When rocksalt NiO is calculated with DFT-LDA (remark: not the ground state), the net moment is 0.0 μB per atom.
We ran rSCAN on VReS₃Se [P3m1] (on the lattice of MoReS3Se) and found that its net moment is 0.2 μB per atom.
When WMoCo2Al4 [Pmm2] (+1% biaxial strain in the (001) plane) is calculated with vdW-DF-cx (remark: not the ground state), the net moment is 0.1 μB per atom.
When SrV₂F₈ [C2/m] is calculated with r2SCAN meta-GGA, the net moment is 0.4 μB per atom.